amorphous Al$_2$O$_3$ film surface with an areal OH density of 7.2/nm², reaction MoCl5 → MoCl4* + Cl* at a full inhibitor layer of pyrrole (bound by pyrrole + OH* → C4H4N* + H2O; 2.7 per nm²), surface cell area 1.11 nm², p = 10 Pa; transition-state theory on optB88-vdW//r2SCAN+rVV10 (remark: not checked against measurements; one patch of a glass that a learned potential made; the product can fall back, so it assumes a further step that takes 1 s; the slab has a lower form; with estimated vibrations); common logarithm of the net per-site reaction rate in s⁻¹ at 250 °C, competition from other reactions ignored -6.6; common logarithm of the net per-site reaction rate in s⁻¹ at 400 °C, competition from other reactions ignored -8.2; common logarithm of the net per-site reaction rate in s⁻¹ at 550 °C, competition from other reactions ignored -9.2